DFT results

Task: estimate the r2SCAN0 result for Zr8PdPt7Sn2Ge2Si4 (Cm).
Answer: energy of mixing from Zr4Pt4SnGeSi2 and Zr4Pd4SnGeSi2 in the Pm structure 2.166 meV/atom